Simulation summary

compound	space group	system	method	result
alpha-Ti	-	substitutional Au impurity (AuTi), on 1 of 36 sublattice sites	r²SCAN	cell length a 2.927 Å; lattice constant c 4.653 Å; average distance from the impurity site to the 12 nearest atoms 2.902 Å; relative change in volume per atom -0.286 %
Al2 Ca1 Cu4 Hf1	P-6m2, hexagonal	-	r²SCAN	cell length a 4.232 Å; lattice constant c 8.501 Å
As3 Ga1 In4 P2	C2, monoclinic	Cd substituting for In (CdIn) (next to 3 As and 1 P), on 1 of 12 sublattice sites	r²SCAN	cell length a 13.22 Å; lattice constant b 5.910 Å; lattice constant c 9.400 Å; average distance from the impurity site to the 4 nearest atoms 2.610 Å; relative change in volume per atom -0.161 %
As2 Be1	C2/c, monoclinic	Li substituting for Be (LiBe) (site 1 of 2), 4.17% Li doping	r²SCAN	cell length a 10.69 Å; lattice constant b 10.72 Å; lattice constant c 8.397 Å; average distance from the impurity site to the 4 nearest atoms 2.363 Å; relative change in volume per atom 0.612 %
MgLaCuGa	F-43m	Pb substituting for Mg, 1 in 8	r²SCAN	cell length a 7.014 Å; average distance from the impurity site to the 8 nearest atoms 3.143 Å; relative change in volume per atom 0.738 %
Ga1 Rh1 Y1	Pnma, orthorhombic	-	r²SCAN	cell length a 6.795 Å; lattice constant b 4.310 Å; lattice constant c 7.715 Å
C3 Ge4 Si7	P1, triclinic	Sn substituting for Si (SnSi) (site 6 of 7), on 1 of 14 sublattice sites	r²SCAN	cell length a 3.574 Å; lattice constant b 6.209 Å; lattice constant c 10.81 Å; average distance from the impurity site to the 3 nearest atoms 2.271 Å; relative change in volume per atom 2.902 %
Mg1 N4 Zr3	I4/mmm, tetragonal	P substituting for N (PN) (next to 2 Mg and 4 Zr), on 1 of 20 sublattice sites	r²SCAN	cell length a 4.562 Å; lattice constant c 9.235 Å; average distance from the impurity site to the 6 nearest atoms 2.442 Å; relative change in volume per atom 2.890 %
L21 TaCo₂Al	-	Ni substituting for Co (NiCo), on 1 of 16 sublattice sites	r²SCAN	cell length a 5.928 Å; average distance from the impurity site to the 8 nearest atoms 2.583 Å; relative change in volume per atom 0.316 %
8H-SiC	P6₃mc, hexagonal	Br substituting for C (BrC) (site 3 of 4), 3.12% Br doping	r²SCAN	cell length a 3.104 Å; lattice constant c 20.29 Å; average distance from the impurity site to the 4 nearest atoms 2.397 Å; relative change in volume per atom 2.394 %
Cl3 K1 Mg1	P4/mbm, tetragonal	-	r²SCAN	cell length a 6.909 Å; lattice constant c 5.061 Å
Ca2 Cu3 O5	Cmmm, orthorhombic	Ba substituting for Ca (BaCa), on 1 of 8 sublattice sites	r²SCAN	cell length a 3.866 Å; lattice constant b 19.16 Å; lattice constant c 3.279 Å; average distance from the impurity site to the 8 nearest atoms 2.683 Å; relative change in volume per atom 3.568 %
C8 Si7 Sn1	Fmm2, orthorhombic	Ge substituting for Si (GeSi) (site 1 of 3), on 1 of 14 sublattice sites	r²SCAN	cell length a 6.295 Å; lattice constant b 12.61 Å; lattice constant c 8.897 Å; average distance from the impurity site to the 4 nearest atoms 1.968 Å; relative change in volume per atom 0.926 %
Ca1 O4 Ti2	Cmcm, orthorhombic	Na substituting for Ti (NaTi), on 1 of 12 sublattice sites	r²SCAN	cell length a 3.056 Å; lattice constant b 9.759 Å; lattice constant c 10.08 Å; average distance from the impurity site to the 6 nearest atoms 2.200 Å; relative change in volume per atom 0.506 %
Se2 Ta5	-	freestanding sheet	r²SCAN	cell length a 3.364 Å; geometric thickness (center to center of the outermost atoms) 8.936 Å
hexagonal CdTe	-	Na substituting for Cd (NaCd), on 1 of 18 sublattice sites	r²SCAN	cell length a 4.637 Å; lattice constant c 7.623 Å; average distance from the impurity site to the 4 nearest atoms 2.965 Å; relative change in volume per atom 0.584 %